Simulation summary

DFT (PBEsol) predicts that MoCo in Pm-3m (remark: not the ground state; doubtful) has an elastic constant C11 of 150.9 GPa.